Calculated properties

Calculations on gaseous MoMe6 (name: hexamethylmolybdenum) with G0W0@ωB97X-D3(BJ)//ωB97X-D3(BJ) (remark: not checked against measurements) yield an ionization energy of occupied level 1, counted from the highest, degenerate levels grouped of 8.8 eV, an ionization energy of occupied level 2, counted from the highest, degenerate levels grouped of 9.4 eV, an ionization energy of occupied level 3, counted from the highest, degenerate levels grouped of 10.4 eV, an ionization energy of occupied level 4, counted from the highest, degenerate levels grouped of 11.1 eV, an ionization energy of occupied level 5, counted from the highest, degenerate levels grouped of 12.5 eV and an ionization energy of occupied level 6, counted from the highest, degenerate levels grouped of 13.7 eV.

With LAK with a full core hole on r²SCAN geometries, we obtain for an O atom (neighbours Ga at 1.85 Å (which has 4 O), In at 2.15 Å (6 O), In at 2.17 Å (5 O), In at 2.31 Å (6 O)) in amorphous In-Ga-Zn oxide (In:Ga:Zn = 10:1:1) (defect-free, quenched sample 5, 1 eV broadening, energy scale calibrated to ZnO's measured peak) (remark: not checked against measurements; a learned potential made the glass) an O K-edge XAS peak cross-section (1st of 2 peaks) of 1.20 Mb and an O K-edge absorption cross section at the 2nd of 2 peaks of 0.69 Mb.

Calculations on Sn-site Mn (MnSn) in rutile SnO2 (charge 0, spin 3/2, about D2h symmetry, nucleus: O with 1 Mn at 1.96 Å and 2 Sn at 2.09 Å, 1.96 Å from the atom with the most spin, mean of 2 alike) with HSE yield an a_iso(¹⁷O) of 2.09 MHz, an anisotropic ¹⁷O hyperfine coupling constant b (A∥ = a + 2b) of 3.06 MHz, a nuclear quadrupole coupling constant of ¹⁷O of 7.41 MHz, an asymmetry parameter η of 0.41, a ∫(ρ↑ − ρ↓) dV over the atom's Voronoi cell of -0.016 electrons and a Ns↑ − Ns↓ in the atom's PAW sphere of -0.001 electrons.

Calculations on the recoil ejection of Al from the surface of bare AlN(10-10) slab (kick 25° from the outward normal at a random open azimuth to the Al atom with 3 Al-N bonds to the surface, 0.21 Å below the highest atom, 0.93 nm² cell at 0 K, single trajectory after a 15.51 eV recoil) with r²SCAN molecular dynamics yield a change in potential energy ΔU at t = 55.62 fs of 10.50 eV, a change in potential energy ΔU at t = 67.84 fs of 11.07 eV and a change in potential energy ΔU at t = 83.01 fs of 11.75 eV.

With r²SCAN, we obtain for the recoil ejection of F from the surface of clean Al(111) surface after addition of 3.6 F/nm² (outermost F atom with 1 F-Al bond to the surface, recoil along the outward surface normal, 0.83 nm² cell, 0 K) a F–Al internuclear separation for the bond holding it to the surface before the recoil is applied of 1.65 Å, a QTAIM charge of the kicked F atom prior to the kick of -0.85 e and a mean Bader charge on the bonded Al neighbors before the kick of 1.48 e.

Calculations on the band of the C-C stretch of CH bonded to two C and Hf (mixed with the bend of CH bonded to two C and Hf; C-C stretch of CH3 bonded to C; the highest in wavenumber of 3 such; 2 modes per cell) at the reacting site after the step O-H* + Hf(MeCp)2Me(OMe) → O-Hf(MeCp)2(OMe)* + CH4 on (101)-oriented alpha-cristobalite SiO2 with 4.9 Q3 Si-OH surface sites per nm² (1.6 nm² supercell) with GGA-PBEsol (remark: not checked against measurements; another conformer than in r2SCAN+rVV10; the product may have lower forms; rough, from few k-points) yield an absolute IR intensity A per cell (E ∥ surface, both directions summed) of 38 km/mol.

With HSE06-D3(BJ)//r²SCAN+rVV10, we obtain for the reaction SiH2Cl2(g) → SiH2Cl* + Cl* (dissociative adsorption; SiH2Cl goes to the Ge atom and Cl to the Sn atom) at neighbouring atoms of two dimers in one row (bare Ge and bare Sn) on H/Ge(001)-(2×1), H-covered everywhere but the reaction site (surface cell area 2.56 nm²) (remark: not checked against measurements) an adsorption energy before reaction (negative if bound) of -0.67 eV and a product energy referenced to the separated reactants of -1.87 eV.

With rev-vdW-DF2, we obtain for the reaction SiCl2OCH3* → SiClOCH3* + Cl* on Si-terminated ZrSi2(021) (axes c < a < b) a silicon-chlorine distance in the activated complex (bond being broken) of 2.50 Å, a magnitude of the TS imaginary frequency with the slab atoms held fixed of 82 cm⁻¹, a transition-state net Bader charge of the adsorbate of -0.86 e and a ΔZPE‡ (forward) of -0.04 eV.

Calculations on interstitial Cu in α-Al2O3 (R-3c) (net spin 1 μB at charge 0 and 0 μB at charge -1, in a metastable form at charge 0) with r²SCAN (remark: one charge is never the lowest (negative U); one vibration describes it poorly; such values missed their lab check) yield a mean number of phonons emitted (Huang–Rhys factor) on relaxing in charge state 0 from the charge -1 geometry of 61, an effective phonon energy at charge 0, 0/-1 configuration coordinate of 33 meV, an effective phonon energy at charge -1, 0/-1 configuration coordinate of 49 meV and an emission FWHM at 0 K for hole capture in charge state -1 of 0.67 eV.

Calculations on the reaction Mo(CH2CHCH2)Cp(CO)2* → Mo(cyclo[CCHCHCHCH])(CH2CHCH2)(CO)2* + H* on Mo(321) precovered with 10.8 NH per nm² (1.67 nm² surface supercell) with harmonic transition-state theory on rev-vdW-DF2 (remark: this method missed its lab check on clean surfaces' barriers; the barrier may be far too high, as the top wasn't joined to the reactant; any barrier to entering the layer is left out; no saddle, as the path falls straight to the products; may be too fast, as any rise to the separated fragments isn't counted) yield a base-10 logarithm of the reaction probability per incident gas molecule at 300 °C, if not blocked by the layer of -5.6.

With LDA, we obtain for Pca2₁ HfO2 with 6.25% Gd on cation sites, compensated by vacancies on 1.56% of O sites ((001) film, in-plane biaxial strain -2%, a single quasi-random Hf30Gd2O63 configuration, best (lowest) unconstrained path found for reversing P in 32 f.u.) (remark: not checked against measurements; the path passes a structure below both polar states) a transition-state energy for polarization switching, relative to the initial polar state of 31.1 meV per formula unit.

Calculations on Zn-site Pd (PdZn) in wurtzite ZnO (P6_3mc, no. 186) (charge +2, spin 1, about C3v symmetry, nucleus: O with 1 Pd at 2.01 Å and 3 Zn at 2.05 Å, 2.01 Å from the atom with the most spin) with HSE yield a ¹⁷O HFC principal value Aii (lowest in magnitude) of 2.57 MHz, a ¹⁷O HFC principal value Aii (second largest in magnitude) of -4.78 MHz, a largest-magnitude principal value of the ¹⁷O hyperfine tensor of -4.78 MHz and a core-polarization contribution to the ¹⁷O isotropic hyperfine coupling constant of 0.18 MHz.